First-principles data

Task: estimate the DFT (r2SCAN) result for Co3NiB2 (Pma2).
Answer: bulk modulus B0 268 GPa